Q: What does PBE0-D3(BJ)//ωB97X-D3(BJ) give for the reaction of GeH$_4$ with HCl to form GeH$_3$Cl and H$_2$ in the gas phase (remark: the same calculation in ωB97M-V missed its lab check on activation energies)?
A: The activation enthalpy at 298 K (from separated reactants, singlet path) is 153.7 kJ/mol.

Q: What does ωB97M-V//PBE0-D3(BJ) give for the gas-phase reaction Se(OiPr)2 → Se(OH)(OiPr) + propene (remark: not checked against measurements)?
A: The activation enthalpy at 298 K (one step) is 237.1 kJ/mol, the Gibbs energy of activation at 298 K and 1 bar (one step) is 233 kJ/mol, the Gibbs energy of activation at 500 K and 1 bar (one step) is 231 kJ/mol and the Gibbs energy of activation at 700 K and 1 bar (one step) is 228 kJ/mol.

Task: estimate the ωB97M-V//PBE0-D3(BJ) result for the gas-phase reaction Si(nPr)4 → SiH(nPr)3 + propene (remark: not checked against measurements).
Answer: activation enthalpy at 298 K (one step) 343.3 kJ/mol, Gibbs energy of activation at 298 K and 1 bar (one step) 344 kJ/mol, Gibbs energy of activation at 500 K and 1 bar (one step) 343 kJ/mol and Gibbs energy of activation at 700 K and 1 bar (one step) 341 kJ/mol

Task: estimate the CCSD(T)//PBE0-D3(BJ) result for the gas-phase reaction Zn(OMe)2 + H2O → Zn(OH)(OMe) + MeOH (remark: not checked against measurements; the saddle lies below the separated products; the reactants first form a complex; the barrier from the reactants' complex may be much higher).
Answer: activation enthalpy at 298 K (one step, from separated reactants) -29.0 kJ/mol

Task: estimate the ωB97M-V//ωB97X-D3(BJ) result for the insertion reaction SiCl(CH$_3$)$_3$ + SiH$_2$ → CH$_3$Si(CH$_3$)$_2$SiH$_2$Cl in the gas phase (remark: this method missed its lab check on activation energies).
Answer: activation enthalpy at 298 K (from separated reactants, singlet path) -5.7 kJ/mol

Q: What does r2SCAN-D4//ωB97X-D3(BJ) give for the gas-phase formation of TiHI3 and SiH3SiH2I from TiI4 and Si2H6 via ligand exchange (remark: not checked against measurements)?
A: The activation enthalpy at 298 K (from separated reactants, singlet path) is 107.3 kJ/mol.

Task: estimate the CCSD(T)//PBE0-D3(BJ) result for the gas-phase reaction Lu(OEt)3 → Lu(OH)(OEt)2 + C2H4 (remark: not checked against measurements).
Answer: activation enthalpy at 298 K (one step) 278.5 kJ/mol

Task: estimate the r2SCAN-D4//ωB97X-D3(BJ) result for the gas-phase reaction HfI4 + cyclo[OSiH2OSiH2OSiH2] → Hf(OSiH2OSiH2OSiH2I)I3 (second reactant: a molecular model of a siloxane ring of three Si; surface modeled: silica) (remark: not checked against measurements).
Answer: activation enthalpy at 298 K (from separated reactants, singlet path) 63.8 kJ/mol

Task: estimate the r2SCAN-D4//PBE0-D3(BJ) result for the gas-phase reaction SnH3(iPr) → SnH2 + C3H8 (remark: not checked against measurements).
Answer: activation enthalpy at 298 K (one step) 190.8 kJ/mol

Q: What does ωB97M-V//PBE0-D3(BJ) give for the gas-phase reaction Ge(OiPr)2 → Ge(OH)(OiPr) + propene (remark: not checked against measurements)?
A: The activation enthalpy at 298 K (one step) is 253.9 kJ/mol, the Gibbs energy of activation at 298 K and 1 bar (one step) is 252 kJ/mol, the Gibbs energy of activation at 500 K and 1 bar (one step) is 251 kJ/mol and the Gibbs energy of activation at 700 K and 1 bar (one step) is 250 kJ/mol.

Task: estimate the PW6B95-D3(BJ)//ωB97X-D3(BJ) (ωB97X-V for some structures) result for the gas-phase reaction MoOCl4 + SiH3OH → Mo(OSiH3)(OH)Cl4 (second reactant: a molecular model of a lone silanol, in its smallest model; surface modeled: silica) (remark: not checked against measurements).
Answer: activation enthalpy at 298 K (from separated reactants, singlet path) 91.1 kJ/mol

Task: estimate the r2SCAN+rVV10//PBE0-D3(BJ) result for the gas-phase reaction SiH2Cl2 → SiHCl + HCl (remark: the same calculation in ωB97M-V missed its lab check on main-group barriers; the saddle lies below the separated products).
Answer: activation enthalpy at 298 K (one step) 279.2 kJ/mol

Q: What does ωB97M-V//ωB97X-D3(BJ) give for the gas-phase reaction Hf(CH3)2Cp2 + SiH3NHSiH3 → Hf(N(SiH3)2)(CH3)Cp2 + CH4 (second reactant: a molecular model of an imide bridge; surface modeled: silicon nitride) (remark: not checked against measurements)?
A: The activation enthalpy at 298 K (from separated reactants, singlet path) is 55.0 kJ/mol.

Task: estimate the CCSD(T)//PBE0-D3(BJ) result for the gas-phase reaction SiH3Et → SiH2 + C2H6 (remark: the same calculation in ωB97M-V missed its lab check).
Answer: activation enthalpy at 298 K (one step) 287.7 kJ/mol

Q: What does ωB97M-V//PBE0-D3(BJ) give for the gas-phase reaction Ti(OiPr)4 + NH3 → Ti(NH2)(OiPr)3 + iPrOH (remark: not checked against measurements; the saddle lies below the separated products; the barrier from the reactants' complex may be much higher)?
A: The activation enthalpy at 298 K (one step, from separated reactants) is 55.7 kJ/mol, the Gibbs energy of activation at 298 K and 1 bar (one step, from separated reactants) is 102 kJ/mol, the Gibbs energy of activation at 500 K and 1 bar (one step, from separated reactants) is 134 kJ/mol and the Gibbs energy of activation at 700 K and 1 bar (one step, from separated reactants) is 164 kJ/mol.

Task: estimate the ωB97M(2)//PBE0-D3(BJ) result for the gas-phase reaction TiBr4 + SiH4 → TiHBr3 + SiH3Br (remark: not checked against measurements).
Answer: activation enthalpy at 298 K (one step, from separated reactants) 128.8 kJ/mol

Q: What does ωB97M-V//PBE0-D3(BJ) give for the gas-phase reaction TiI4 + H2 → TiHI3 + HI (remark: not checked against measurements)?
A: The activation enthalpy at 298 K (one step, from separated reactants) is 156.7 kJ/mol, the Gibbs energy of activation at 298 K and 1 bar (one step, from separated reactants) is 186 kJ/mol, the Gibbs energy of activation at 500 K and 1 bar (one step, from separated reactants) is 206 kJ/mol and the Gibbs energy of activation at 700 K and 1 bar (one step, from separated reactants) is 227 kJ/mol.

Task: estimate the ωB97M-V//PBE0-D3(BJ) result for the gas-phase reaction Rh(thd)(C2H4)2 + H2 → RhH(C2H4)2 + Hthd (thd: 2,2,6,6-tetramethyl-3,5-heptanedionato) (remark: not checked against measurements; the saddle lies below the separated products; oxidative addition wasn't searched).
Answer: activation enthalpy at 298 K (one step, from separated reactants) 123.8 kJ/mol, Gibbs energy of activation at 298 K and 1 bar (one step, from separated reactants) 151 kJ/mol, Gibbs energy of activation at 500 K and 1 bar (one step, from separated reactants) 173 kJ/mol and Gibbs energy of activation at 700 K and 1 bar (one step, from separated reactants) 195 kJ/mol

Task: estimate the ωB97M-V//ωB97X-D3(BJ) result for the gas-phase ligand exchange Rh(CH2CHCH2)3 + Al(CH3)3 → Rh(CH2CHCH2)2(CH3) + Al(CH2CHCH2)(CH3)2 (remark: not checked against measurements; the saddle lies below the separated products; part of the path wasn't followed, so the barrier may be higher; a lower saddle may exist).
Answer: activation enthalpy at 298 K (from separated reactants, singlet path) 52.0 kJ/mol

Task: estimate the ωB97M(2)//PBE0-D3(BJ) result for the gas-phase reaction TaF4(OiPr) → TaF4(OH) + propene (remark: not checked against measurements).
Answer: activation enthalpy at 298 K (one step) 175.3 kJ/mol

Q: What does CCSD(T)//ωB97X-D3(BJ) give for the gas-phase reaction between VOCl$_3$ and SiH$_4$ yielding the addition product VH(SiH$_3$O)Cl$_3$ (remark: not checked against measurements; its basis overbinds saddles with such heavy atoms, so the barrier is probably too low)?
A: The activation enthalpy at 298 K (from separated reactants, singlet path) is 111.1 kJ/mol.

Q: What does r2SCAN-D4//PBE0-D3(BJ) give for the gas-phase reaction RuCp(dmpd) + NH3 → Ru(dmpd)(NH2) + CpH (dmpd: 2,4-dimethylpentadienyl) (remark: not checked against measurements; the saddle lies below the separated products; the barrier from the reactants' complex may be much higher)?
A: The activation enthalpy at 298 K (one step, from separated reactants) is 147.6 kJ/mol.

Q: What does ωB97M-V//PBE0-D3(BJ) give for the gas-phase reaction In(nPr)Cl2 → InHCl2 + propene (remark: not checked against measurements)?
A: The activation enthalpy at 298 K (one step) is 187.7 kJ/mol, the Gibbs energy of activation at 298 K and 1 bar (one step) is 192 kJ/mol, the Gibbs energy of activation at 500 K and 1 bar (one step) is 193 kJ/mol and the Gibbs energy of activation at 700 K and 1 bar (one step) is 195 kJ/mol.

Q: What does ωB97M(2)//PBE0-D3(BJ) give for the gas-phase reaction MoCl4(PMe3)2 + NH3 → MoCl3(NH2)(PMe3)2 + HCl (remark: not checked against measurements; a lower saddle may have been missed; the barrier from the reactants' complex may be much higher)?
A: The activation enthalpy at 298 K (one step, from separated reactants) is 57.4 kJ/mol.

Q: What does ωB97M(2)//PBE0-D3(BJ) give for the gas-phase reaction SiH3(NEtMe) → SiH2 + HNEtMe (remark: not checked against measurements)?
A: The activation enthalpy at 298 K (one step) is 276.9 kJ/mol.

Task: estimate the r2SCAN-D4//ωB97X-D3(BJ) result for the reaction BCl$_3$(g) + Si$_2$H$_6$(g) → BCl$_2$SiH$_3$(g) + SiH$_3$Cl(g) (remark: not checked against measurements).
Answer: activation enthalpy at 298 K (from separated reactants, singlet path) 151.2 kJ/mol

Task: estimate the CCSD(T)//PBE0-D3(BJ) result for the gas-phase reaction SbH2(tBu) → SbH + isobutane (remark: not checked against measurements; the products need a change of spin).
Answer: activation enthalpy at 298 K (one step) 175.4 kJ/mol

Task: estimate the ωB97M-V//PBE0-D3(BJ) result for the gas-phase reaction AlH3(NMe3) + HF → AlH2F(NMe3) + H2 (remark: not checked against measurements; the reactants first form a complex; the barrier from the reactants' complex may be much higher).
Answer: activation enthalpy at 298 K (one step, from separated reactants) -4.8 kJ/mol, Gibbs energy of activation at 298 K and 1 bar (one step, from separated reactants) 36 kJ/mol, Gibbs energy of activation at 500 K and 1 bar (one step, from separated reactants) 64 kJ/mol and Gibbs energy of activation at 700 K and 1 bar (one step, from separated reactants) 93 kJ/mol

Q: What does r2SCAN-D4//PBE0-D3(BJ) give for the gas-phase reaction Ir(EtCp)(cod) + H2O → Ir(OH)(cod) + EtCpH (cod: 1,5-cyclooctadiene) (remark: not checked against measurements; the saddle lies below the separated products; the barrier from the reactants' complex may be much higher)?
A: The activation enthalpy at 298 K (one step, from separated reactants) is 86.6 kJ/mol.

Task: estimate the r2SCAN-D4//PBE0-D3(BJ) result for the gas-phase reaction Al(OMe)3 + H2O → Al(OH)(OMe)2 + MeOH (remark: not checked against measurements; the saddle lies below the separated products; the reactants first form a complex; the barrier from the reactants' complex may be much higher).
Answer: activation enthalpy at 298 K (one step, from separated reactants) -71.4 kJ/mol

Q: What does PW6B95-D3(BJ)//ωB97X-D3(BJ) give for the reaction of TiF$_4$ with CH$_3$OH to form Ti(CH$_3$O)F$_3$ and HF in the gas phase (remark: the same calculation in ωB97M-V missed its lab check on activation energies)?
A: The activation enthalpy at 298 K (from separated reactants, singlet path) is 19.1 kJ/mol.

Task: estimate the ωB97M-V//ωB97X-D3(BJ) result for the gas-phase reaction Hf(CH3)2Cp2 + SiCl(OSiH3)3 → Hf(CH3)Cp2Cl + Si(CH3)(OSiH3)3 (second reactant: a molecular model of a chloride; surface modeled: silica) (remark: not checked against measurements; part of the path wasn't followed, so the barrier may be higher).
Answer: activation enthalpy at 298 K (from separated reactants, singlet path) 106.9 kJ/mol